Q: What does DFT-LDA give for gamma-gallium(II) selenide (-1.2% biaxial strain in the (0001) plane)?
A: The mean electron effective mass is 0.28 electron masses.
Measurements on unstrained GaSe (phase not stated) find an electron mass of 0.3 m_e (along c, direct-gap conduction band minimum).

Task: estimate the DFT (PBE) result for tripotassium bismuthide (Fm-3m) (at 2 GPa).
Answer: mean electron effective mass 0.08 electron masses

Q: What does r2SCAN meta-GGA give for a 2D sheet of zirconium(IV) molybdate?
A: The mean electron effective mass is 0.66 electron masses.

Task: estimate the DFT-LDA result for AlScZnO4 (Imma).
Answer: mean electron effective mass 0.36 electron masses

Task: estimate the DFT (PBE) result for ordered Ge1.5Si1.5N4 (C2).
Answer: mean electron effective mass 0.34 electron masses

Task: estimate the DFT-LDA result for SnGe2N4 (Imma) (+2% biaxial strain in the (001) plane).
Answer: mean electron effective mass 0.14 electron masses

Q: What does DFT (PBE) give for In3AlO6 (R3) (+2.4% biaxial strain in the (0001) plane, other dimensions held)?
A: The mean electron effective mass is 0.17 electron masses.

Task: estimate the r2SCAN meta-GGA result for delafossite copper(I) aluminate (R-3m).
Answer: mean electron effective mass 0.68 electron masses

Q: What does r2SCAN meta-GGA give for Al5InN6 (P4/mmm)?
A: The mean electron effective mass is 0.42 electron masses.

Q: What does mBJ give for YGe2TaO6 (Fm-3m)?
A: The mean electron effective mass is 0.36 electron masses.

Q: What does DFT-LDA give for Pb2TiSnO6 (I4/m) (+1% biaxial strain in the (110) plane)?
A: The mean electron effective mass is 0.32 electron masses.

Q: What does rSCAN give for sulvanite-type Cu3TaS4 (P-43m)?
A: The mean electron effective mass is 1.20 electron masses.

Task: estimate the r2SCAN meta-GGA result for AlB3N3P (Imm2).
Answer: mean electron effective mass 0.53 electron masses

Task: estimate the DFT (PBE) result for RbGaF4 (I-4m2).
Answer: mean electron effective mass 0.64 electron masses

Q: What does rev-vdW-DF2 give for ZnSnO2 (P4mm)?
A: The mean electron effective mass is 0.34 electron masses.

Q: What does r2SCAN meta-GGA give for neodymium oxide bromide (Cmme) (remark: doubtful)?
A: The mean electron effective mass is 6.44 electron masses.